Simulation summary

Compound & Symmetry & System & Functional & Remark & Result \\
\hline
Cs4 H1 I1 Te1 & I4mm & (1 0 0) surface plane, film thickness 5.6 Å & hybrid DFT (HSE06) & - & electron affinity (EA) 0.79 eV \\
ScNi2Au & P4/mmm & neutral Sc-on-Ni antisite, 32-atom cell & DFT (PBEsol) & doubtful & DOS within ~0.4 eV of EF 0.351 states/eV per atom \\
ZrTiWSi2 & Cmmm & - & r²SCAN+rVV10 & doubtful: it includes the strain energy of another functional's geometry & ΔE_mix vs. P4/mbm Ti2WSi2 and P4/mbm Zr2WSi2 26.46 meV/atom \\
Au3 Cu4 In1 Sn8 & P3m1 & - & DFT (r2SCAN) & - & DOS within ~0.4 eV of EF 0.379 states/eV per atom \\
cerium dicarbide (CeC2) & - & film with its surfaces parallel to the (110) planes, ~10 Å thick & hybrid DFT (HSE06) & - & calculated Eg 0.00 eV \\
Ca2Pt3AgGe4 & P-4m2 & neutral Pt vacancy (5-fold site), 30-atom cell, from the pure elements & DFT (r2SCAN) & - & ΔEf 2.17 eV \\
Co1 Mn2 V1 & Fm-3m & (1 1 0) surface plane, film thickness 6.0 Å & DFT (r2SCAN) & doubtful & DOS within ~0.2 eV of EF 0.442 states/eV per atom; spin polarization near the Fermi level -38.81 %; maximum local spin moment 3.526 μ_B \\
Al1 C1 In1 Sc2 & P4/mmm & substitutional Cd impurity at the In site, site fraction 1/6 & hybrid DFT (HSE06) & - & substitution energy E_sub 0.60 eV \\